DFT results

amorphous GaZnO_x (Ga/Zn = 1/5), Zn atom (bonded to 4 O at 1.88 to 2.14 Å), quenched, defect-free, sample ID 3 by LAK on r2SCAN geometries (remark: such values missed their lab check; a learned potential made the glass) -> ⁶⁷Zn NMR quadrupolar coupling parameter C_Q 27.9 MHz